Calculated properties

Task: estimate the PBEsol at r2SCAN's lattice result for the complex formed by a boron-for-silicon substitution and an antimony-for-silicon substitution in zinc blende SiGe in F-43m (ordered alloy, q = 0, point group Cs).
Answer: average distance between the defect B and its 4 neighbouring Ge atoms in a supercell of 64 lattice sites sampled at a single k-point 2.131 Å